Compound & Symmetry & System & Method & E$_{form}$ [eV atom⁻¹] \\
\hline
HgIBr & Cmc21 & - & r2SCAN+D4 & -0.4 \\
KPtTl & P2$_1$/m & nonmagnetic calculation & DFT (r2SCAN) & -0.3 \\